Calculated properties

InGaZnO4 (amorphous, low density, 5.53 g/cm³), O atom (bonded to 1 Ga and 2 Zn; 2.51 Å from the defect) at interstitial H (charge -1; as H on metal; nearest metals Zn at 1.8 Å, In at 1.9 Å, Zn at 2.5 Å, Ga at 2.8 Å and In at 3.1 Å)
functional: HSE06 on r2SCAN geometries
remark: such values missed their lab check; a learned potential made the glass; usually not the lowest form at this charge
quadrupole coupling C_Q of ¹⁷O: 5.33 MHz